monoclinic La4Te3SO4 [Cm] by PBE => mean distance from S to its nearest neighbour 2.510 Å, mean distance from Te to its nearest neighbour 2.701 Å
monoclinic BaSeS [Cc] by PBE => mean distance from S to its nearest neighbour 2.292 Å, mean distance from Se to its nearest neighbour 2.292 Å
monoclinic Rb2N2O3SeS2 [Pm] by PBEsol => mean distance from S to its nearest neighbour 1.713 Å, mean distance from Se to its nearest neighbour 1.891 Å